Calculated properties

* bare α-Al2O3(0001), Si atom (in C4H12NSi; bonded to 2 C and N, and to O of the surface) of the adsorbed product of the step SiMe2(NMe2)2 → SiMe2(NMe2)* + NMe2*, coverage 0.73 per nm²: HSE06 ΔSCF on r2SCAN+rVV10 geometries (remark: its lab check passed, but had no case like this; the product may have lower forms) Si 2p3/2 BE (vs. E_vac of the adsorbate-free surface, one-point calibration to experiment) 106.68 eV
* amorphous InGaZnO4 quenched at 3 K/ps, In atom (bonded to 5 O and 1 H; to 6 O without the defect; 2.01 Å from the defect) at interstitial H (charge -1; as H on metal; nearest metals Zn at 1.8 Å, In at 2.0 Å, In at 2.4 Å, Ga at 2.7 Å and Ga at 2.7 Å): r2SCAN meta-GGA (remark: not checked against measurements; a learned potential made the glass; usually not the lowest form at this charge; without the cell's charged background, about 0.2 eV higher per unit of positive charge; with the core hole its sign may differ) initial-state chemical shift of the In 1s binding energy from its mean in the defect-free film 0.07 eV, initial-state In 1s core-level shift (CLS) from the same atom's binding energy in the pristine structure -0.31 eV